Simulation summary

According to SevenNet-l3i5 (machine-learned potential), Ba$_{2}$TiTaO$_{6}$ (space group P4/mmm) has an isotropic shear modulus μ (Hill approximation) of 88.54 GPa, an aggregate Young's modulus Y (VRH) of 222.6 GPa, an elastic constant C$_{11}$ of 297.7 GPa, an elastic constant C$_{12}$ of 99.74 GPa, an elastic constant C$_{13}$ of 87.94 GPa and an elastic constant C$_{33}$ of 238.6 GPa.

At the GW (G₀W₀@PBE) level, NaPF$_{6}$ (space group Fm-3m) shows a computed VBM–CBM gap of 12.35 eV.